DFT results

We ran PBEsol on the Si(001) surface with 4 added Ge (configuration 430941) and found that its energy change from the start is -0.10 eV.

When HfO2: monoclinic HfO2 with 2 C and 2 F added, and 2 O removed, structure be8ce1 is calculated with r2SCAN meta-GGA, the energy change from the start is -1.21 eV.